Calculated properties

methylated amorphous SiO2 (a model of SiOCH), with 2.8 Si-CH3 and 1.4 OH per nm², reaction O-H* + Al(iBu)3 → O-Al(iBu)2* + isobutane (Al(iBu)3 = triisobutylaluminium), 1.45 nm² cell; r²SCAN+rVV10 (remark: one patch of a glass that a learned potential made; the slab may have a lower form); H-C distance at the transition state (a bond that the reaction forms): 1.60 Å; Al-O distance at the transition state (a bond that the reaction forms): 1.91 Å; O-H distance at the transition state (a bond that the reaction breaks): 1.11 Å; Al-C distance at the transition state (a bond that the reaction breaks): 2.09 Å; lower bound on the transition state's imaginary frequency: 790 cm-1; zero-point correction to the transition-state energy (relative to the separated reactants): -0.05 eV